Computed values

1. gas-phase protolysis Cu(dmap)2 + HI → Cu(dmap)I + Hdmap, Hdmap: 1-dimethylamino-2-propanol, dmap: 1-dimethylamino-2-propoxide: PBE0-D3(BJ)//ωB97X-D3(BJ) (remark: the same calculation in ωB97M-V missed its lab check on transition metals' reaction enthalpies) ΔrH(298 K) -41.6 kJ/mol
2. β-gallium sesquioxide, N-on-O substitution neighboring a Ga interstitial, charge +1, spin 1/2, on the O site with 3 Ga at a mean 1.87 Å, about Cs symmetry, nucleus: N with 4 Ga at 1.87 to 1.98 Å, part of the defect, 1.96 Å from the atom with the most spin: r2SCAN on HSE06 geometries (remark: this charge is never the stable one; in a test radical the isotropic part was over 25% off the all-electron value) isotropic ¹⁴N hfcc -0.54 MHz, ¹⁴N anisotropic hyperfine constant b (A∥ = a + 2b) 0.10 MHz
3. Hf0.25Zr0.75O2:La (Pca2₁, 12.5% cation-site substitution, 3.12% of O sites vacant for charge balance), no applied stress, one SQS realization with cell contents Zr21Hf7La4O62: r2SCAN+rVV10 (remark: not checked against measurements; the polar phase is strongly distorted) a-axis lattice constant 5.266 Å, unit-cell edge b 5.130 Å, c lattice parameter 5.186 Å
4. zinc-blende gallium monoarsenide, N at an interstitial site, minimum-energy configuration at every charge state: r2SCAN (remark: the spin is unsure) lowest principal elastic dipole moment at charge +1 and EF = Ev (positive sign: defect expands the lattice) -4.1 eV, intermediate principal component of the defect elastic dipole in charge state +1, Fermi energy at the valence-band maximum, positive for a defect that expands the host 7.7 eV, largest principal value of the elastic dipole tensor in charge state +1 with the Fermi level at the VBM (positive for lattice expansion) 13.6 eV
5. Si dangling bond with three Si back-bonds in the near-interface region of Si(001) covered by HfSiO4, 0.6 Å into the Si from interface 1, the upper (001) face of Si against HfSiO4, total charge 0, reaction: Si-H + HF → Si-F + H2: r2SCAN+rVV10 + transition-state theory with a kT/h prefactor (remark: one path at one site in one model; not checked against measurements) log10 of the zero-point-energy-corrected forward reaction frequency in Hz (s⁻¹) at 125 °C -2.0, log10 of the zero-point-energy-corrected forward reaction frequency in Hz (s⁻¹) at 400 °C 4.3, base-10 logarithm of the reverse rate constant (s⁻¹) including zero-point energy at 125 °C -6.9, base-10 logarithm of the reverse rate constant (s⁻¹) including zero-point energy at 400 °C 1.4
6. dissociative electron ionisation of isolated Fe(CO)3(PF3) (products: Fe(CO)2(PF3), CO⁺, 2 e⁻): ωB97M-V//ωB97X-D3(BJ) (remark: not checked against measurements; the double hybrid and the other functionals disagree; a ground state's spin is unsure) 0 K thermochemical threshold energy 15.58 eV
7. 2×1 reconstruction of clean Si0.25Ge0.75(001), band of the scissor of BH2 bonded to Si (one mode per cell) at the reacting site after the step BH3(g) → BH2* + H* (at the two atoms of one dimer (bare Si and bare Si)), 2.5 nm² per periodic cell: rev-vdW-DF2 (remark: the product may have lower forms) harmonic frequency 1064 cm⁻¹
8. solid Al(C13H30N3S)(Me)2 (C13H30N3S has SMILES CC(C)(C)N=S(C)(=NC(C)(C)C)[N-]C(C)(C)C), molecular crystal, space group P21/c, 8 formula units per primitive cell, an ordered model of a disordered crystal: r2SCAN-D4//rev-vdW-DF2 (remark: the same calculation in rev-vdW-DF2 missed its lab check on differences between like compounds) static sublimation energy without vibrational contributions 98.6 kJ/mol, approximate solid-to-gas enthalpy change at 298 K (static energy change − 2RT) 93.6 kJ/mol, D4 dispersion correction to the static sublimation energy 67.4 kJ/mol
9. crystalline SnF4 (I4/mmm), etch reaction SnF4(s) + 4 HNMe2(g) → Sn(NMe2)4(g) + 4 HF(g): HSE06-D3(BJ)//r2SCAN+rVV10 (remark: only r2SCAN+rVV10 has a lab check's verdict) net reaction energy per atom removed 3.77 eV
10. wurtzite AlN (P63mc), Y on Al's site next to a vacancy of N, charge -2, spin 1/2, about Cs symmetry, nucleus: N with 4 Al at 1.86 to 1.99 Å, 3.53 Å from the atom with the most spin, mean of 2 alike: HSE06 isotropic ¹⁴N hfcc 33.2 MHz, ¹⁴N anisotropic hyperfine constant b (A∥ = a + 2b) 2.51 MHz, net spin within the atom's Voronoi cell 0.067 electrons, s-projected spin magnetization within the atom's PAW sphere 0.011 electrons, integrated p spin density inside the atomic PAW sphere 0.033 electrons
11. gas-phase oxidative addition TaHCp2 + HF → TaH2Cp2F: transition-state theory with Eckart tunneling on PW6B95-D3(BJ)//ωB97X-D3(BJ) (remark: the same calculation in ωB97M-V missed its lab check on rates; needs a change of spin, so may be far slower; overstated, as the saddle lies below the reactants; may be far slower at low pressure; a path in another spin may be far faster; strong spin-orbit coupling is left out) decadic logarithm of the infinite-pressure rate coefficient in cm³ s⁻¹ molecule⁻¹ for the singlet route at 100 °C -10.8, decadic logarithm of the infinite-pressure rate coefficient in cm³ s⁻¹ molecule⁻¹ for the singlet route at 200 °C -11.4, decadic logarithm of the infinite-pressure rate coefficient in cm³ s⁻¹ molecule⁻¹ for the singlet route at 300 °C -11.8, decadic logarithm of the infinite-pressure rate coefficient in cm³ s⁻¹ molecule⁻¹ for the singlet route at 400 °C -12.0
12. HfZrO4 (Pc), W on Hf's site next to interstitial H, polar orthorhombic phase, Hf and Zr in alternate (001) planes, charge -1, spin 1, about C1 symmetry, nucleus: Zr with 7 O at 2.04 to 2.26 Å, 3.41 Å from the atom with the most spin: DD-PBE0 on HSE06 geometries (remark: hardly checked against measurements for such a metal; the isotropic part lacks core polarization) ⁹¹Zr anisotropic hyperfine coupling constant b (A∥ = a + 2b) -0.44 MHz
13. amorphous In-Ga-O with In:Ga = 1:5, O atom (bonded to 1 In and 2 Ga at 1.85 to 2.01 Å), pristine structure from quench run 5: HSE06 on r2SCAN geometries (remark: such values missed their lab check; a learned potential made the glass) ¹⁷O quadrupole coupling constant (C_Q) 5.37 MHz
14. diamond cubic elemental silicon (Fd-3m), substitutional Ge atom neighboring a substitutional Zn atom, spin-polarized, total moment 1 μB at charge state -1 and 0 μB at charge state -2: DD-r2SCAN (remark: such values missed their lab check) Franck–Condon relaxation energy in charge state -1 after a vertical transition from charge state -2 0.12 eV, mean number of phonons emitted (Huang–Rhys factor) on relaxing in charge state -1 from the charge -2 geometry 5.1, effective phonon energy ħΩ in charge state -1, along the -1/-2 configuration coordinate 23 meV, Franck–Condon relaxation energy in charge state -2 after a vertical transition from charge state -1 0.16 eV, mean number of phonons emitted (Huang–Rhys factor) on relaxing in charge state -2 from the charge -1 geometry 6.0, effective phonon energy ħΩ in charge state -2, along the -1/-2 configuration coordinate 27 meV
15. out-diffusion of hydrogen at the (100) face of copper, adsorbed hydrogen at 10.2 atoms/nm² (6 per cell), the least strongly bound atom going from its preferred site ≤2.15 Å deep to its preferred surface site, co-adsorbates left on the surface, classical hopping without tunneling: RPBE + harmonic transition-state theory on rescaled rev-vdW-DF2 geometries and vibrations (remark: not checked against measurements; a host atom moved far off its site; metastable, as a structure with another adatom moved lies lower; rough, as the saddle is mainly a motion of other atoms; the saddle leads to a state with another adatom moved; almost no barrier, so only a formal rate) decadic logarithm of the 200 °C rate coefficient in s⁻¹ 13.0, decadic logarithm of the 300 °C rate coefficient in s⁻¹ 13.1, decadic logarithm of the 400 °C rate coefficient in s⁻¹ 13.1
16. rearranged form of amorphous SiO2 with F, one impact of a neutral 50 eV Ar atom, incident along the normal, aimed at a point 0.1 Å from the highest Si atom, on a line that passes 0.89 Å from F 0.8 Å above the top and 0.10 Å from Si 0.4 Å below the top, slab at 0 K: r2SCAN molecular dynamics (remark: one trajectory, not a mean; a learned potential made the glass) maximum recoil energy of any F target atom 18.92 eV
17. hydrogen-covered (11-20) surface of 4H-SiC, neutral P atom on C's site, A_cell = 1.07 nm²: r2SCAN+rVV10 change in the cell's outward dipole (with P in the top atomic layer, from the slab with P in the fifth atomic layer) -0.11 e Å, change in the cell's outward dipole (with P in the second atomic layer, from the slab with P in the fifth atomic layer) -0.21 e Å, change in the cell's outward dipole (with P in the third atomic layer, from the slab with P in the fifth atomic layer) 0.03 e Å, change in the cell's outward dipole (with P in the fourth atomic layer, from the slab with P in the fifth atomic layer) 0.01 e Å, change in the cell's outward dipole (with P in the top atomic layer, without that site's H, from the slab with P in the fifth atomic layer) -0.10 e Å
18. thermal ALD of Ni2Al3 on its own Al-terminated (10-11) face with [NiCl2(tmeda)] in the first half-cycle and Al(C2H5)3 in the second, doses: 10 Pa for 2 s then 100 Pa for 10 s, with 5 s purges, tmeda: tetramethylethylenediamine: a mean-field microkinetic model on rev-vdW-DF2 (worse than guessing on published processes) (remark: this model missed its lab check; the precursor already loosens a ligand as it lands; the model has no sink for the precursor's carbon, so any that stays limits growth; saturation is unsure, as dense layers rebuild the surface; self-limited growth, off the film's composition, with solid C favoured; the amount may depend on the film's assumed reach; the cycles swing, perhaps falsely, and their mean is taken) net Al GPC at 200 °C 46 atoms/nm², net Ni GPC at 200 °C 17 atoms/nm²
19. aqueous conversion of [VO(NH2OH)(H2O)4]²⁺ (distorted octahedral, doublet, ligand bound by 1 O on N, protonated at amine N) to [VO(NH2OH)(H2O)3]²⁺ (trigonal bipyramidal, doublet, ligand bound by 1 O on N, protonated at amine N), balanced by liquid water; ligand, in any protonation state: hydroxylamine: ωB97M-V/SMD//B3LYP-D4 with no outer waters (remark: not checked against measurements) standard free energy change ΔG° at 25 °C 12.4 kJ/mol
20. amorphous In-Ga-Zn oxide (In:Ga:Zn = 1:4:1), Ga atom (bonded to 4 O; 3.68 Å from the defect) at an O vacancy holding one H (charge +1; as H on metal; the missing O was bonded to 1 In and 2 Ga; nearest metals Ga at 2.1 Å, In at 2.5 Å, Ga at 2.6 Å, Ga at 3.2 Å and Ga at 3.4 Å): r2SCAN (remark: such values missed their lab check; a learned potential made the glass) C_Q(⁷¹Ga) 20.2 MHz, quadrupolar asymmetry 0.66
21. N on the Si site near the interface of HfO2 on Si(001), 2.1 Å into the silicon from its upper (001) interface with HfO2 (interface 1): HSE06 (remark: one site in one model; includes a wider rearrangement of the stack; this method missed its lab check) ε(0/-1) − E_VBM, Si 0.71 eV
22. reaction of OH⁻(aq) with the low-k SiOCH model cluster Si(OH)3-CH3 that cleaves the Si–C bond, microsolvated by 4 extra waters, 1 mol/L etchant, associative route: DLPNO-CCSD(T)/CBS//B3LYP-D4 plus ωB97M-V/SMD solvation (remark: this method missed its lab check) Gibbs free energy of the reactant complex relative to the separated reactants at 25 °C -10.0 kJ/mol, ΔG_TS1 relative to the sum of the isolated reactants (Si–O bond making, T = 25 °C) 53.1 kJ/mol, G(adduct intermediate) − G(separated reactants) at 25 °C 32.8 kJ/mol, free energy of the second transition state (Si–C bond breaking and hydrogen transfer) relative to the isolated reactants at 25 °C 125.9 kJ/mol, Gibbs energy ΔG of the post-reactive complex relative to the reactants at infinite separation (25 °C) -102.9 kJ/mol
23. α-Al2O3 (R-3c), Te on O's site, net spin 0 μB at charge +6 and 1 μB at charge +5: HSE06 (remark: it has rearranged away from the named sites; the same atoms are lower as another defect; an unsure charge correction; such energies were too low in their lab check) photon energy of vertical emission on electron capture at charge +6, if radiative 4.67 eV, vertical photoionisation energy for hole release from charge state +6 3.44 eV
24. nickel monogermanide (Pnma), structure type MnP, b < a < c, shear plane (010), shear direction [100], all other σij = 0: r2SCAN shear stress (true) at 1.4% applied shear strain 1.65 GPa, shear stress (true) at 3.5% applied shear strain 4.08 GPa, shear stress (true) at 7% applied shear strain 7.87 GPa, shear stress (true) at 10.5% applied shear strain 11.1 GPa, shear stress (true) at 14% applied shear strain 13.5 GPa, shear stress (true) at 17.5% applied shear strain 14.9 GPa
25. RuCp2 adsorbed on bare Rh(111), coverage 1.01 per nm², reacted: split into RuC5H5 (on Rh) and C5H5 (on Rh), 5 Ru-C bonds opened: r2SCAN+rVV10 (remark: this method missed its lab check; other products may be lower) E_ads for reactive adsorption from the gas phase (negative if exothermic) -3.13 eV
26. a-In–Ga–Zn–O with cation ratio In:Ga:Zn = 4:1:1, In atom (bonded to 5 O and 1 H; to 6 O without the defect; 2.40 Å from the defect) at an O vacancy holding one H (charge +1; as H on metal; the missing O was bonded to 2 In and 1 Ga; nearest metals Ga at 1.7 Å, In at 2.4 Å, In at 2.6 Å, In at 3.3 Å and In at 3.6 Å): r2SCAN (remark: not checked against measurements; a learned potential made the glass; without the cell's charged background, about 0.2 eV higher per unit of positive charge; with the core hole its sign may differ) initial-state In 1s binding energy relative to the average for indium in the defect-free film 0.24 eV, In 1s binding energy shift in the initial-state approximation, relative to the same atom without the defect 0.39 eV
27. a-In–Ga–Zn–O with cation ratio In:Ga:Zn = 1:3:6, Zn atom (bonded to 4 O; 3.79 Å from the defect) at an O vacancy holding two H (charge +2; as one H on metal and a hydroxyl; the missing O was bonded to 1 Ga and 3 Zn; nearest metals Ga at 1.6 Å, Zn at 2.1 Å, Zn at 2.1 Å, Zn at 2.6 Å and In at 3.4 Å): r2SCAN (remark: not checked against measurements; a learned potential made the glass; without the cell's charged background, about 0.2 eV higher per unit of positive charge; with the core hole its sign may differ) initial-state Zn 1s binding energy relative to the average for zinc in the defect-free film -0.02 eV, Zn 1s binding energy shift in the initial-state approximation, relative to the same atom without the defect -0.03 eV
28. LaCl3(10-10) facet, reaction La(tfac)2* + Cl* + Htfac(g) → La(tfac)3* + HCl(g) (tfac = trifluoroacetylacetonate) at a top La atom (originally bonded to 8 Cl), 1.96 nm² slab cell: RPBE//r2SCAN+rVV10 (remark: not checked against measurements) ligand uptake energy (negative = exothermic) 0.98 eV
29. a-In–Ga–Zn–O with cation ratio In:Ga:Zn = 1:2:1, O atom (neighbours Ga at 1.82 Å (which has 4 O), Ga at 1.88 Å (4 O), Zn at 2.03 Å (5 O); 3.13 Å from the defect) at an O vacancy (charge 0; the missing O was bonded to 2 Ga and 1 Zn; nearest metals Ga at 1.6 Å, Ga at 1.9 Å, Zn at 2.6 Å, Ga at 3.0 Å and Ga at 3.1 Å): r2SCAN ΔSCF (remark: not checked against measurements; a learned potential made the glass) O 1s BE shift vs. mean O BE of the defect-free film 0.16 eV
30. second reaction intermediate of Ti-O bond breaking in the wet etching of TiO2 by aqueous HF2⁻ (cluster model Ti(OH)3-OTi(OH)3), 2 further explicit waters, etchant at 1 mol/L, a path on which the metal first binds the new group; at this point: with the bond whole and a new group other than water on the metal: B3LYP-D4/C-PCM titanium–oxygen separation along the bond to the leaving group 1.967 Å
31. amorphous In-Zn-O with In:Zn = 1:3, O atom (bonded to 4 Zn; 3.25 Å from the defect) at interstitial H (charge -1; as a hydroxyl; nearest metals Zn at 2.4 Å, Zn at 2.7 Å, Zn at 2.7 Å, In at 2.8 Å and In at 2.9 Å): r2SCAN (remark: such values missed their lab check; a learned potential made the glass; it may ionize in a larger cell; metals trap two of the electrons, and in HSE06 such forms are almost never as stable as charge +1; includes a lasting rearrangement of the glass) ¹⁷O quadrupole coupling constant (C_Q) -1.59 MHz, quadrupolar asymmetry 0.41
32. amorphous In-Ga oxide (In:Ga = 1:1), Ga atom (neighbours O at 1.83, 1.84 and 1.90 Å; nearest metal Ga at 3.17 Å; 1.62 Å from the defect) with the most spin in its sphere at an O vacancy (charge +1; the missing O was bonded to 1 In and 2 Ga; nearest metals Ga at 1.6 Å, In at 2.1 Å, Ga at 2.8 Å, In at 3.4 Å and Ga at 3.5 Å): LAK on r2SCAN geometries (remark: not checked against measurements; a learned potential made the glass; the isotropic part lacks core polarization) isotropic hyperfine coupling a_iso of gallium-69 1429 MHz, principal value of A(⁶⁹Ga) with the smallest magnitude 1363 MHz, ⁶⁹Ga HFC tensor principal value of intermediate magnitude 1368 MHz, largest-magnitude principal value of the ⁶⁹Ga hyperfine tensor 1557 MHz